D022-Ga₃Ti(100) surface, 7.5 Å slab by DFT (PBEsol) -> WF 4.4 eV
WMoSi4 (space group I41/amd), (001) surface, 3.9 Å film by DFT (r2SCAN) -> WF 4.5 eV
TiSi₂, (100)-oriented slab, approximately 7 Å thick, with Ta on the outermost Ti sites by DFT (PBEsol) -> WF 4.2 eV
PdAu2 (space group I4/mmm), (001) surface, 17.8 Å film by DFT (r2SCAN) -> WF 5.2 eV
AlMoB MAB phase(001) surface, 7.7 Å slab by DFT (PBE) -> WF 4.4 eV
CoRh(10-10) surface (space group R-3m), 6.1 Å slab by DFT (PBEsol) -> WF 4.7 eV
PtNi2CuAl6 (space group P3m1), (11-20) surface, 4.1 Å film by r2SCAN+rVV10 -> WF 4.7 eV
WTe2, sheet by DFT (PBEsol) -> WF 4.4 eV
VBGe2 (space group P3m1), (11-20) surface, 7.2 Å film by DFT (PBEsol) -> WF 4.7 eV
rocksalt HfC(110) surface (space group Fm-3m), 9.8 Å slab by DFT (PBEsol) -> WF 3.6 eV; vs measured: HfC (Fm-3m): work function 3.4 eV
Al₂InSb₃(100) surface (space group I-4m2), 6.7 Å slab by DFT (PBEsol) (remark: doubtful) -> WF 4.8 eV
Mo6C5 (space group C2/m), (110) surface, 4.4 Å film by DFT (r2SCAN) -> WF 3.9 eV
MoP(10-10) surface (space group P6₃/mmc), 5.5 Å slab by DFT (PBE) -> WF 4.7 eV
MoTiCS(11-20) surface (space group P-6m2), 8.0 Å slab by DFT (PBE) -> WF 4.7 eV
GaS, neutral gallium vacancy (V_Ga) in a sheet, calculated in a cell of 36 atoms by DFT (PBE) (remark: doubtful) -> WF 6.3 eV
CaB6 (space group Pm-3m), (110) surface, 8.8 Å film by DFT (r2SCAN) -> WF 5.2 eV; vs measured: CaB6 (Pm-3m): work function 2.86 eV (thermionic emission)
GaSb(100) surface (space group I-4m2), 16.6 Å slab by DFT (PBE) -> WF 4.2 eV; vs measured: GaSb (F-43m): work function 4 eV (single crystal, (100) face, p-type)
PtNiSi2 (space group P4mm), (110) surface, 9.2 Å film by DFT (PBEsol) -> WF 4.9 eV
Nb, (111)-oriented slab, thickness ≈ 8 Å by DFT (r2SCAN) -> WF 3.7 eV
HfSn2S5Se, P substituting for S (site 3 of 5) in a sheet, 10% P by DFT (PBE) -> WF 6.2 eV
InSb, (100)-oriented slab, approximately 14 Å thick, with Bi on the outermost Sb sites by DFT (PBEsol) -> WF 4.3 eV
Ti₅CN₄(010) surface (space group Immm), 8.5 Å slab by DFT (r2SCAN) -> WF 3.0 eV
WC-type MoN (space group P-6m2), (11-20) surface, 12.8 Å film by DFT-LDA -> WF 4.6 eV; vs measured: MoN (phase not stated): work function 5.33 eV (capacitor top electrode material)
α-Ti(10-10) surface (space group P6₃/mmc), 12.7 Å slab by DFT (PBEsol) -> WF 4.0 eV; vs measured: Ti (P63/mmc): work function 4.3 eV